Computed values

According to PBE0-D3(BJ)//ωB97X-D3(BJ), the gas-phase dissociative electron attachment e⁻ + InBr3(OMe2) → InBr2(OMe2) + Br⁻ (remark: not checked against measurements) has a thermodynamic threshold energy at 0 K of 0.11 eV.